## MnIr5Al4 (P4/mmm)
r2SCAN results
net magnetic moment: 0.00 μB per atom

## RbHg₂TiBr₈ (P1̄, No. 2)
r2SCAN+U+rVV10 results
net magnetic moment: 0.00 μB per atom

## NaCu2NiCl6 (P-1)
r2SCAN+U results
net magnetic moment: 0.00 μB per atom

## Ni₂₁Ga₂B₆ (Fm3̄m, No. 225)
r2SCAN results
net magnetic moment: 0.07 μB per atom